Crystal; Space group; Theory; Result
Bi2LiNbO6; P21/c, No. 14; r2SCAN; formation energy -1.99 eV per atom
Al2CuHf2Ni3; P3m1, No. 156; r2SCAN; "lattice constant a 4.081 Å; lattice constant c 7.957 Å; density 9.413 g/cm³; mean distance to the nearest neighbour 2.489 Å; shortest distance from Al to its first shell of neighbours 2.413 Å; longest distance from Al to its first shell of neighbours 2.486 Å"